Simulation summary

Compound  System  Functional  Remark  Result
TiN (100), bare  reaction [C4H9S]* + SiH3(NSi2H6) → NSi2H6* + [C4H9S]SiH3 at a full inhibitor layer of butanethiol (bound by BuSH → C4H9S* + ½ H2; 5.6 per nm²), less one molecule per cell,, in-plane cell area 1.78 nm²  optB88-vdW//r2SCAN+rVV10  not checked against measurements; a higher saddle may lie on the way; an unconfirmed saddle; other bonds change too; the reference layer relaxed to a lower form  transition-state level, with the zero of energy at the separated reactants 1.52 eV
SiOCH model surface of methylated a-SiO2 (2.8 Si-CH3/nm², 1.4 OH/nm²)  reaction O-[C3H9Si]* + Ir(MeCp)(chd) → O-Ir(chd)* + [C3H9Si]MeCp (Ir(MeCp)(chd) = (1,3-cyclohexadiene)(methylcyclopentadienyl)iridium) at a full inhibitor layer of (dimethylamino)trimethylsilane (bound by SiMe3(NMe2) + H* → SiC3H9* + C2H7N; 0.7 per nm²), in-plane cell area 1.45 nm²  rev-vdW-DF2//r2SCAN+rVV10  not checked against measurements; a higher saddle may lie on the way; one patch of a glass that a learned potential made; the slab may have a lower form  transition-state level, with the zero of energy at the separated reactants 2.72 eV; reaction barrier from the adsorbed state 3.34 eV
hydroxylated hexagonal La2O3(0001), with 10.0 OH per nm²  reaction MoF6 → MoF5* + F*, 1.20 nm² cell  r2SCAN+rVV10  this method missed its lab check on barriers; other bonds change too; the slab has a lower form; the surface has many forms, and lower ones may exist  transition-state level, with the zero of energy at the separated reactants -2.76 eV
model ruthenium native oxide, disordered RuO2 on Ru(0001), OH density 3.8 per nm²  reaction Ru(EtCp)2 → C14H17Ru* + H* (by C-H scission, and then H2O leaves to the gas; Ru(EtCp)2 = bis(ethylcyclopentadienyl)ruthenium) at a full inhibitor layer of pyridine (bound by pyridine → pyridine*; 1.9 per nm²), less one molecule per cell,, in-plane cell area 1.57 nm²  r2SCAN+rVV10  not checked against measurements; a higher saddle may lie on the way; an unconfirmed saddle; one patch of a glass that a learned potential made  transition-state level, with the zero of energy at the separated reactants -0.21 eV; reaction barrier from the adsorbed state 1.22 eV; shift of the transition-state energy by the inhibitor, inhibited less uninhibited surface, each at its best site 0.21 eV
bare W(110) surface  reaction MoO2(acac)2 → MoO(acac)2* + O* (MoO2(acac)2 = bis(acetylacetonato)dioxomolybdenum) at a full inhibitor layer of aniline (bound by aniline → C6H6N* + ½ H2; 2.7 per nm²), in-plane cell area 1.48 nm²  optB88-vdW//r2SCAN+rVV10  not checked against measurements; a higher saddle may lie on the way; from a constrained structure, not a true saddle  transition-state level, with the zero of energy at the separated reactants -2.13 eV; reaction barrier from the adsorbed state 0.53 eV; shift of the transition-state energy by the inhibitor, inhibited less uninhibited surface, each at its best site 3.32 eV
bare Ru(0001) surface  reaction [C2H3O2]* + Ru(acac)3 → acac* + [C2H3O2]Ru(acac)2* (Ru(acac)3 = tris(acetylacetonato)ruthenium) at a full inhibitor layer of acetic acid (bound by AcOH → C2H3O2* + ½ H2; 7.6 per nm²), in-plane cell area 1.57 nm²  rev-vdW-DF2//r2SCAN+rVV10  not checked against measurements; a structure isn't fully relaxed; a surface atom is drawn up, over an unknown barrier; from a constrained structure, not a true saddle; its electronic state is in doubt  transition-state level, with the zero of energy at the separated reactants 5.99 eV; reaction barrier from the adsorbed state 6.56 eV
bare Mo(110) surface  reaction MoO2Cl2 → MoO2Cl2* (between the inhibitors) at a full inhibitor layer of hexanethiol (bound by HexSH → C6H13S* + ½ H2; 5.9 per nm²), in-plane cell area 1.54 nm²  r2SCAN+rVV10  not checked against measurements; the inhibitors move aside, over an unknown barrier; the top may be a constrained point on the way into the layer  transition-state level, with the zero of energy at the separated reactants 1.14 eV; reaction barrier from the adsorbed state 1.82 eV
bare Cu(100) surface  reaction [C6H5N]H* + Hf(NMe2)4 → [C6H5N]Hf(NMe2)3* + HNMe2 (Hf(NMe2)4 = tetrakis(dimethylamido)hafnium) at a full inhibitor layer of aniline (bound by aniline → C6H6N* + ½ H2; 3.9 per nm²), less one molecule per cell,, in-plane cell area 1.01 nm²  optB88-vdW//r2SCAN+rVV10  not checked against measurements  transition-state level, with the zero of energy at the separated reactants -0.04 eV; reaction barrier from the adsorbed state 1.29 eV; reaction energy from the separated reactants to the adsorbed products -0.89 eV; overall reaction energy, separated reactants to separated products -0.04 eV
bare cubic TaN(100), distorted  reaction [C4H9O3P]H* + HfCl4 → [C4H9O3P]HfCl3* + HCl at a full inhibitor layer of butylphosphonic acid (bound by BuPO3H2 → PC4H10O3* + ½ H2; 5.2 per nm²), 1.54 nm² cell  r2SCAN+rVV10  not checked against measurements; a higher saddle may lie on the way; from a constrained structure, not a true saddle; the ideal slab's distortion is peculiar to this cell  transition-state level, with the zero of energy at the separated reactants 1.96 eV; reaction barrier from the adsorbed state 2.49 eV
a-Si3N4 surface bearing 4.3 NH2 groups and 4.3 NH groups per nm²  reaction N-H* + Ru(tmm)(CO)3 → N-Ru(CO)3(tmm·H)* (Ru(tmm)(CO)3 = tricarbonyl(trimethylenemethane)ruthenium) at a full inhibitor layer of pinacolborane (bound by HBpin + H* → BC6H12O2* + H2; 1.7 per nm²), in-plane cell area 1.16 nm²  r2SCAN+rVV10  not checked against measurements; its edge-sharing tetrahedra may be unusually reactive; one patch of a glass that a learned potential made; the slab has a lower form  transition-state level, with the zero of energy at the separated reactants 0.73 eV; reaction barrier from the adsorbed state 1.29 eV; shift of the transition-state energy by the inhibitor, inhibited less uninhibited surface, each at its best site 0.36 eV; reaction energy from the separated reactants to the adsorbed products 0.26 eV
amorphous HfO2 with 6.7 OH/nm²  reaction O-H* + Hf(NMe2)4 → O-Hf(NMe2)3* + HNMe2 (Hf(NMe2)4 = tetrakis(dimethylamido)hafnium) at a full inhibitor layer of pinacolborane (bound by HBpin + H* → BC6H12O2* + H2; 3.3 per nm²), in-plane cell area 1.19 nm²  ωB97M-V//r2SCAN+rVV10  not checked against measurements; from a constrained structure, not a true saddle; one patch of a glass that a learned potential made  transition-state level, with the zero of energy at the separated reactants 5.31 eV; reaction barrier from the adsorbed state 6.07 eV; shift of the transition-state energy by the inhibitor, inhibited less uninhibited surface, each at its best site 7.44 eV
amorphous Al2O3 with 7.2 OH/nm²  reaction O-H* + InMe3 → O-InMe2* + CH4 (InMe3 = trimethylindium) at a full inhibitor layer of aniline (bound by aniline + OH* → C6H6N* + H2O; 4.5 per nm²), less one molecule per cell,, in-plane cell area 1.11 nm²  HSE06-D3(BJ)//r2SCAN+rVV10  not checked against measurements; one patch of a glass that a learned potential made; the slab has a lower form  transition-state level, with the zero of energy at the separated reactants 0.22 eV; reaction barrier from the adsorbed state 1.37 eV; shift of the transition-state energy by the inhibitor, inhibited less uninhibited surface, each at its best site 1.05 eV; reaction energy from the separated reactants to the adsorbed products -1.26 eV; overall reaction energy, separated reactants to separated products -1.59 eV
native cobalt oxide, modelled as wurtzite CoO(0001) with 5.7 bridging OH/nm²  reaction O-[C6H11]* + HfCl4 → O-HfCl3* + [C6H11]Cl* at a full inhibitor layer of 3-hexyne (bound by hexyne + H* → C6H11*; 2.8 per nm²), less one molecule per cell,, in-plane cell area 1.40 nm²  optB88-vdW//r2SCAN+rVV10  not checked against measurements; an unconfirmed saddle; this method nearly closes the oxide's gap  transition-state level, with the zero of energy at the separated reactants -0.12 eV; reaction barrier from the adsorbed state 2.80 eV
native copper oxide modeled as Cu2O(100) with 5.6 bridging OH nm⁻²  reaction O-[C6H11]* + Ru(EtCp)2 → O-Ru(EtCp)* + [C6H11]EtCp (Ru(EtCp)2 = bis(ethylcyclopentadienyl)ruthenium) at a full inhibitor layer of 3-hexyne (bound by hexyne + H* → C6H11*; 2.8 per nm²), in-plane cell area 1.43 nm²  r2SCAN+rVV10  not checked against measurements; from a constrained structure, not a true saddle  transition-state level, with the zero of energy at the separated reactants 4.29 eV; reaction barrier from the adsorbed state 5.07 eV
clean C54-TiSi2(001) surface  reaction Hf(MeCp)2Me(OMe) → Hf(MeCp)2(OMe)* + Me* (Hf(MeCp)2Me(OMe) = methoxo(methyl)bis(methylcyclopentadienyl)hafnium), in-plane cell area 1.57 nm²  optB88-vdW//r2SCAN+rVV10  r2SCAN+rVV10 missed its lab check on barriers; the saddle may be that of another motion; the slab has a lower form  transition-state level, with the zero of energy at the separated reactants -1.51 eV
hydroxylated rutile SnO2(110), with 4.7 terminal OH and 4.7 bridging OH per nm²  reaction O-H* + Ru(EtCp)2 → O-Ru(EtCp)* + EtCpH (Ru(EtCp)2 = bis(ethylcyclopentadienyl)ruthenium), 1.29 nm² cell  optB88-vdW//r2SCAN+rVV10  r2SCAN+rVV10 missed its lab check on barriers; sensitive to the slab's thickness  transition-state level, with the zero of energy at the separated reactants 0.84 eV
Si(100)-(2×1), with one NH2 and one H on each dimer, and every NH2 on the same side of the row  reaction Si-H* + RuCp2 → Si-Ru(C5H5)* + CpH (RuCp2 = bis(cyclopentadienyl)ruthenium), 1.18 nm² cell  HSE06-D3(BJ)//r2SCAN+rVV10 with a ωB97M-V cluster correction  r2SCAN+rVV10 missed its lab check on barriers  transition-state level, with the zero of energy at the separated reactants 1.99 eV
bare Co(0001) surface  reaction Hf(NMe2)4 → Hf(NMe2)3* + NMe2* (Hf(NMe2)4 = tetrakis(dimethylamido)hafnium) at a full inhibitor layer of butanal (bound by butanal → C4H7O* + ½ H2; 6.1 per nm²), in-plane cell area 1.47 nm²  rev-vdW-DF2//r2SCAN+rVV10  not checked against measurements; a structure isn't fully relaxed; from a constrained structure, not a true saddle  transition-state level, with the zero of energy at the separated reactants 5.69 eV; reaction barrier from the adsorbed state 6.20 eV
bare Pt(111) surface  reaction HfCl4 → HfCl3* + Cl* at a full inhibitor layer of butylphosphonic acid (bound by BuPO3H2 → PC4H10O3* + ½ H2; 4.8 per nm²), less one molecule per cell,, in-plane cell area 1.67 nm²  optB88-vdW//r2SCAN+rVV10  not checked against measurements; an unconfirmed saddle; the reference layer relaxed to a lower form  transition-state level, with the zero of energy at the separated reactants -1.39 eV; reaction barrier from the adsorbed state 0.95 eV; shift of the transition-state energy by the inhibitor, inhibited less uninhibited surface, each at its best site -0.17 eV